First-principles data

[mTASK] aluminium vanadate [No. 13], aluminum-site magnesium, 1/4 substitution: net spin moment of the cell = 1 μB, largest spin moment on one atom = 0.460 μB
[PBEsol] Ta2SnSe4 [Cm], neutral Se vacancy (3-fold site), 35-atom cell: density of states within about 0.4 eV of the Fermi level = 0.390 states/eV per atom
[HSE06] MnNi3Ga2 [P-3m1]: net moment = 1.0 μB/atom
[PBEsol] Br4CaK2, slab cut parallel to the (100) plane, ≈12-Å-thick layer with the outermost Br substituted by I, indices in the ordered crystal's lattice basis: mean distance to the nearest neighbour = 3.006 Å, height between the outermost atoms = 10.66 Å, distance from a replaced site to the nearest atom of the rest of the film = 3.084 Å
[PBEsol] FHMgO [No. 31]: mean electron mass = 0.46 m_e
[HSE06] CuMnBiSe3 [P21/m], (001) surface, 16.5 Å film (remark: not the ground state): largest spin moment on one atom = 4.585 μB
[PBEsol] elpasolite-type K2LiFeF6 [Fm-3m], neutral Li vacancy, 40-atom cell: net spin moment of the cell = 19 μB, largest spin moment on one atom = 4.029 μB
[DD-PBE0] InGaAl3N5 [Imm2], neutral Ga-on-In antisite, 50-atom cell: computed widest gap near the Fermi level = 3.703 eV, computed gap between filled and empty levels = 3.703 eV